Calculated properties

At the DFT-r2SCAN level, AuRbS$_2$ (Pmmm) shows a CBM effective mass of 0.36 m₀.
According to DFT-PBEsol, InPt$_3$ (P6$_3$/mmc) has a basal-plane ρ$_e$-ph at 300 K of 43.40 μΩ·cm, a 300 K lattice-scattering resistivity along c of 20.16 μΩ·cm, an electron-phonon coupling constant λ of 0.409 and a mean free path l$_e$ of conduction electrons at 300 K of 4.546 nm.
At the MACE-MPA-0 (machine-learned potential) level, Sc$_3$SiO (Pm$\bar{3}$m) shows an atomic volume of 16 A^3/atom.
At the DFT-PBEsol level, IrCa$_2$O$_3$ (Immm) shows a B$_0$ of 130 GPa.
At the DFT-HSE06 level, ZnHgCdTe$_3$ (Cm) shows a theoretical E$_{gap}$ of 1.1 eV.
At the PET-OMat-S (machine-learned potential) level, FeVSb (F$\bar{4}$3m) (+0.5% uniaxial strain along [001]) shows a strain energy of 0.273 meV atom⁻¹ and an applied uniaxial stress (σ > 0 for tension) of 1.139 GPa.
According to N12, ordered In$_{0.5}$Al$_{0.5}$P$_{0.5}$As$_{0.5}$ (P3m1) (-3% uniaxial strain along [1-100]) has a strain energy of 6.931 meV atom⁻¹ and an applied uniaxial stress (σ > 0 for tension) of -3.067 GPa.
According to rVV10, VZr2Se3S3 (P1) has a B$_0$ of 37 GPa.